Computed values

We ran DFT-r2SCAN on rhombohedral CsIn(CO3)2 (No. 167) and found that its magnetization M is 0.00 μB/atom. We ran r2SCAN+rVV10 on tetragonal Cs2Rb2PtH4 (No. 139) and found that its magnetization M is 0.00 μB/atom. We ran DFT-r2SCAN on tetragonal mercurous fluoride (No. 139) and found that its magnetization M is 0.00 μB/atom. When hexagonal La2CBr (No. 194) is calculated with DFT-r2SCAN, the magnetization M is 0.00 μB/atom. When antifluorite K2O (Fm-3m) is calculated with DFT-HSE06, the magnetization M is 0.00 μB/atom. When Ra3Ho4O9 (R32) is calculated with DFT-r2SCAN (remark: 4f moments left out), the magnetization M is 0.00 μB/atom. When monoclinic Cr3O5 (No. 15) is calculated with r2SCAN+U, the magnetization M is 1.00 μB/atom. When cubic zirconium monoarsenide (No. 225) is calculated with DFT-PBE, the magnetization M is 0.00 μB/atom. When orthorhombic LaPSe2S2 (No. 58) is calculated with r2SCAN+rVV10, the magnetization M is 0.00 μB/atom. When rhombohedral tin thiohypodiphosphate (No. 148) is calculated with r2SCAN+rVV10, the magnetization M is 0.00 μB/atom. When LiSbSe2 (Cm) is calculated with r2SCAN+rVV10, the magnetization M is 0.00 μB/atom. When KHoS2 (P63/mmc) is calculated with r2SCAN+rVV10 (remark: 4f moments left out), the magnetization M is 0.00 μB/atom. We ran r2SCAN+rVV10 on tetragonal Sc2Mo3Si3 (No. 87) and found that its magnetization M is 0.00 μB/atom. We ran DFT-r2SCAN on tetragonal niobium arsenide (No. 109) and found that its magnetization M is 0.00 μB/atom. We ran optB86b-vdW on TaI2Cl2 (Immm) and found that its magnetization M is 0.00 μB/atom. We ran DFT-r2SCAN on hexagonal Zr2Ga (No. 194) and found that its magnetization M is 0.00 μB/atom.